Rb₃NaW₂O₈ in P3̄m1, vanadium substitutional on W, 1 in every 6 substituted by r2SCAN meta-GGA (remark: doubtful: two programs disagree under PBEsol) → substitutional energy 1.9 eV
Ag₂ZnSnS₄ in I4̄2m, Mn substitutional on Ag, 1 in every 8 substituted by SevenNet-0 (machine-learned potential) → substitutional energy -0.9 eV
Pd2Au in I4/mmm, Cd substituting for Au, 1 in 9 by HSE06 hybrid DFT → substitutional energy -1.3 eV
infinite-layer CaCuO₂, Sn substitutional on Cu, 1 in every 8 substituted by DFT-LDA (remark: doubtful: it includes the strain energy of another functional's geometry) → substitutional energy -0.3 eV
infinite-layer SrCuO₂ in P4/mmm, Y substitutional on Sr, 1 in every 8 substituted by BEEF-vdW (remark: doubtful: it includes the strain energy of another functional's geometry) → substitutional energy -2.5 eV
Al₃P₂As in Cmc2₁, Pb substitutional on Al (site 2 of 3), 1 in every 36 substituted by vdW-DF3-opt1 (remark: doubtful: it includes the strain energy of another functional's geometry) → substitutional energy 2.4 eV
Ga4GeSb2Te in I-42m, Cd substituting for Ga, 1 in 16 by r2SCAN meta-GGA → substitutional energy 0.7 eV
Ga2AlPSb2 in Cm, Te substituting for Sb, 1 in 10 by r2SCAN+D3(BJ) (remark: doubtful) → substitutional energy 0.5 eV
Ti₃InN in Pm3̄m, Al substitutional on In, 1 in every 8 substituted by SOGGA (remark: doubtful: it includes the strain energy of another functional's geometry) → substitutional energy -0.2 eV
Nb₂O₅ in P1̄, Ni substitutional on Nb, 1 in every 8 substituted by optB88-vdW (remark: doubtful: it includes the strain energy of another functional's geometry) → substitutional energy 10.2 eV
Ga₄NPAs₂ in Pmm2, C substitutional on N, 1 in every 4 substituted by SevenNet-l3i5 (machine-learned potential) → substitutional energy 0.9 eV
Th₃P₄ in I4̄3d, Si substitutional on P, 1 in every 16 substituted by HSE06 hybrid DFT (remark: doubtful: it includes the strain energy of another functional's geometry) → substitutional energy 2.4 eV
Mn2CoAl in F-43m, Mg substituting for Mn (next to 4 Co and 4 Mn), 1 in 16 by PET-OMat-S+D3(BJ) (machine-learned potential) → substitutional energy 1.2 eV
Y₄AsSe₃ in I4/mmm, Zr substitutional on Y (next to 2 As and 4 Se), 1 in every 16 substituted by DFT (PBEsol) → substitutional energy 1.5 eV
Zr2Sn in P63/mmc, Hf substituting for Zr (11-fold site), 1 in 24 by r2SCAN meta-GGA → substitutional energy 0.3 eV
pyrochlore La₂Zr₂O₇, C substitutional on O (next to 4 La), 1 in every 28 substituted by HSE06 hybrid DFT (remark: doubtful: the run may have ended in a false, metastable or unconverged electronic or spin state) → substitutional energy 10.3 eV